| formula | symmetry | theory | remark | highest-frequency Γ mode without LO–TO splitting [1/cm] |
|---|---|---|---|---|
| Au2 F8 Pd1 | C2/m | r2SCAN+rVV10 | has imaginary modes; without LO-TO splitting | 551 |